[r²SCAN+U] Sr2MnO4 (P2_1/c): mean electron mass = 3.60 electron masses
[r²SCAN+rVV10] HgGaSeCl (P3m1): mean electron mass = 0.21 electron masses
[r²SCAN+rVV10] RbYPuBr6 (P-31c): mean electron mass = 6.40 electron masses
[r²SCAN] BaSbF7 (P-1): mean electron mass = 0.92 electron masses
[r²SCAN] CsRbMoO4 (P2_1/m): mean electron mass = 6.50 electron masses
[r²SCAN+rVV10] C18H10N2O2S2 (Cc): mean electron mass = 9.10 electron masses
[r²SCAN] K2AsOF5 (I4mm): mean electron mass = 0.84 electron masses
[r²SCAN] Li3EuMnN3 (R-3): mean electron mass = 1.50 electron masses
[r²SCAN] Rb2BeO2 (C2/m): mean electron mass = 0.47 electron masses
[r²SCAN+rVV10] CsCl5 (C2/m): mean electron mass = 0.63 electron masses
[r²SCAN+U] VP2O7 (P-1): mean electron mass = 18.00 electron masses
[r²SCAN+U+rVV10] TlSrFeCl5 (C2/c): mean electron mass = 30.00 electron masses